First-principles data

formula; functional; Y-I distance (new bond in the first product) [Å]; Y-I Mayer bond order (new bond in the first product); Hirshfeld charge on the Y in the first product [e]; H-Cl distance (new bond in the second product) [Å]; H-Cl Mayer bond order (new bond in the second product)
the gas-phase protolysis YCl3 + HI → YCl2I + HCl; ωB97X-D3(BJ); 2.77; 1.07; 0.80; 1.28; 0.99